r²SCAN predicts that Ir-193 Mossbauer data on NbRhIrZn (space group No. 119) has an Ir isomer shift relative to Ir metal of 0.64 mm/s.
r²SCAN+rVV10 gives Li2ZnI4 (space group Pnma) an E_f of -1.07 eV/atom.
r²SCAN gives Ag4Mo2O9 (space group No. 2) a number of electrons in occupied 4d states per Ag atom of 9.6, a band center ε_4d − E_F of occupied Ag states of -2.61 eV, a number of electrons in occupied 4d states per Mo atom of 3.4, a band center ε_4d − E_F of occupied Mo states of -4.88 eV, a number of electrons in occupied 2p states per O atom of 4.8 and a band center ε_2p − E_F of occupied O states of -3.48 eV.
r²SCAN+U gives Tl6PuBr8 (space group P-31m) a net spin moment of 0.40 Bohr magnetons per atom.
r²SCAN gives BaSn3Ge (space group Cm) an unscreened Drude plasma frequency ħω_p of 4.27 eV, a smallest eigenvalue of the unscreened plasma frequency tensor of 2.82 eV, a lowest-energy plasmon of 11.61 eV, a localized surface plasmon resonance quality factor −ε_1/ε_2 at 633 nm of 0.24, an opaque-surface solar absorptance α_sol of 36 % and a fraction of daylight transmitted by a 10-nm-thick film of 21 %.
r²SCAN predicts that ZrMnCuSi2 (space group I-4m2) has a Zr 4d projected DOS at the Fermi level (states/eV per Zr atom) of 0.51, a Mn 3d projected DOS at the Fermi level (states/eV per Mn atom) of 0.59, a Cu 3d projected DOS at the Fermi level (states/eV per Cu atom) of 0.064 and a Si 3p projected DOS at the Fermi level (states/eV per Si atom) of 0.073.
r²SCAN shifted to the HSE06 gap predicts that NaTlP2O6 (space group No. 15) has a photon energy at which the direct absorption coefficient reaches 1 μm⁻¹ of 5.76 eV, a calculated absorption threshold measured from the band-gap energy of 0.38 eV, a photon energy at which the direct absorption coefficient reaches 10 μm⁻¹ of 5.80 eV, a direct optical absorption coefficient α at λ = 589 nm of 0.00 per μm and an ideal solar cell efficiency for a 0.5 μm thick absorber with direct absorption only of 0.0 %.
HSE predicts that Tl3Mn2CrF9 (space group No. 12) has a largest unsigned sphere-projected magnetic moment among manganese sites of 4.23 μ_B and a largest unsigned sphere-projected magnetic moment among chromium sites of 3.16 μ_B.